First-principles data

Task: estimate the GLLB-SC result for SrCa2PbTeSe3 [Pm] (remark: doubtful).
Answer: hole effective mass (harmonic mean over directions) 1.228 m0

Task: estimate the MVS result for Al5NP4 [R3m].
Answer: hole effective mass (harmonic mean over directions) 0.446 m0

Task: estimate the GGA-PBEsol result for HfTi2Pt4As4 [I-42m].
Answer: hole effective mass (harmonic mean over directions) 0.619 m0, Voigt–Reuss–Hill shear modulus 41.31 GPa, VRH Young's modulus 112.6 GPa, C11 173.9 GPa and C12 121.9 GPa

Q: What does r²SCAN+D4 give for Sr2SeS2 [C2/m]?
A: The hole effective mass (harmonic mean over directions) is 0.717 m0.

Task: estimate the GGA-PBEsol result for BaPtF [R-3m].
Answer: hole effective mass (harmonic mean over directions) 3.658 m0, Voigt–Reuss–Hill shear modulus 29.06 GPa, VRH Young's modulus 77.64 GPa, C11 146.8 GPa and C12 88.22 GPa

Task: estimate the GGA-PBEsol result for Mg4VO5 [I4/m] (remark: not the ground state; doubtful).
Answer: hole effective mass (harmonic mean over directions) 2.513 m0

Q: What does GGA-PBEsol give for Ga4NAs2Sb [I-42m] (remark: doubtful: the gap is so narrow that the bands may be inverted)?
A: The hole effective mass (harmonic mean over directions) is 0.564 m0.

Q: What does rev-vdW-DF2 give for YAuOSe [Cmme] (remark: doubtful)?
A: The hole effective mass (harmonic mean over directions) is 0.309 m0.

Q: What does GLLB-SC give for TiGe2C3 [P63mc]?
A: The hole effective mass (harmonic mean over directions) is 0.597 m0.

Q: What does rev-vdW-DF2 give for BaSrV2O7 [C2]?
A: The hole effective mass (harmonic mean over directions) is 3.088 m0.

Task: estimate the r²SCAN result for KGeH3 [P21/m].
Answer: hole effective mass (harmonic mean over directions) 1.202 m0

Q: What does GGA-PBEsol give for CdZn2STe2 [I-4m2]?
A: The hole effective mass (harmonic mean over directions) is 0.185 m0, the Voigt–Reuss–Hill shear modulus is 20.64 GPa, the VRH Young's modulus is 54.84 GPa, the C11 is 87.62 GPa and the C12 is 28.31 GPa.

Q: What does r²SCAN give for SrHe2TiF6 [Fm-3m] (remark: doubtful)?
A: The hole effective mass (harmonic mean over directions) is 6.414 m0.

Task: estimate the MGGAC result for HgZn2Se3 [Imm2].
Answer: hole effective mass (harmonic mean over directions) 0.334 m0

Task: estimate the r²SCAN result for CaIn2SnO6 [R3] (remark: doubtful).
Answer: hole effective mass (harmonic mean over directions) 3.084 m0

Q: What does N12 give for Rb2SiGeH6 [Pm]?
A: The hole effective mass (harmonic mean over directions) is 1.079 m0, the Voigt–Reuss–Hill shear modulus is 6.78 GPa, the VRH Young's modulus is 16.58 GPa, the maximum phonon frequency at Γ (simulation cell) is 1973 cm^-1, the mixing enthalpy with respect to P21/m RbSiH3 and P21/m RbGeH3 is 0.161 meV atom⁻¹ and the ν_H is 0.224.

Q: What does DFT-LDA give for K2CdSiS3Te [Cm] (remark: doubtful)?
A: The hole effective mass (harmonic mean over directions) is 1.035 m0.

Task: estimate the HSE result for Rb2TiF4Cl2 [C2/m] (remark: doubtful).
Answer: hole effective mass (harmonic mean over directions) 5.433 m0

Task: estimate the rVV10 result for HfSn4Se10 [P-3m1] (remark: doubtful: the gap is so narrow that the bands may be inverted).
Answer: hole effective mass (harmonic mean over directions) 0.500 m0

Q: What does DFT-LDA give for Hf2PtS2Se4 [P3m1] (remark: doubtful: the gap is so narrow that the bands may be inverted)?
A: The hole effective mass (harmonic mean over directions) is 0.737 m0.

Q: What does GAM give for RbKLi2Se2 [P4mm] (remark: doubtful)?
A: The hole effective mass (harmonic mean over directions) is 1.078 m0.

Task: estimate the WC result for LuTaN2O [Ima2].
Answer: hole effective mass (harmonic mean over directions) 1.422 m0

Q: What does rVV10 give for Mo3S5Se [R3]?
A: The hole effective mass (harmonic mean over directions) is 1.912 m0, the Voigt–Reuss–Hill shear modulus is 27.88 GPa, the VRH Young's modulus is 69.55 GPa, the C11 is 145.7 GPa and the C12 is 16.73 GPa.

Q: What does vdW-DF2 give for Sn3ZnSe4 [Amm2] (remark: doubtful: the gap is so narrow that the bands may be inverted)?
A: The hole effective mass (harmonic mean over directions) is 0.329 m0.